Computed values

(111) In₂Mg₆N surface in Fm3̄m, 5.1 Å thick / HSE (remark: doubtful) / density of states within about 0.2 eV of the Fermi energy 0.415 states/eV per atom
BaCa₃Sr₂ in P4/mmm / r²SCAN / density of states within about 0.2 eV of the Fermi energy 1.425 states/eV per atom
(112̄0) AlCuTi surface in P6̄m2, 4.2 Å thick / r²SCAN / density of states within about 0.2 eV of the Fermi energy 1.132 states/eV per atom
InPt₂Sc, (110) surface slab, with a thickness of about 7 Å / HSE / density of states within about 0.2 eV of the Fermi energy 0.282 states/eV per atom
(101) FeSn₄ surface in P4/mcc, 6.4 Å thick / HSE / density of states within about 0.2 eV of the Fermi energy 0.424 states/eV per atom / spin polarisation of the electronic states near the Fermi level -6.36 % / highest spin moment of any atom 2.754 μB
AsHfPZr in P6̄m2 / MS1 / density of states within about 0.2 eV of the Fermi energy 0.248 states/eV per atom
CoNi2Si6 in C2/m / GGA-PBEsol (remark: doubtful: it relaxed to a cell whose proportions differ from the given one's by over 8%) / density of states within about 0.2 eV of the Fermi energy 0.163 states/eV per atom
(100) BiTe₃Y₄ surface in I4/mmm, 6.1 Å thick / r²SCAN (remark: doubtful) / density of states within about 0.2 eV of the Fermi energy 0.542 states/eV per atom